Calculated properties

## Th<sub>2</sub>N<sub>2</sub>Te (#139)
HSE06 results
theoretical band gap: 2.3 eV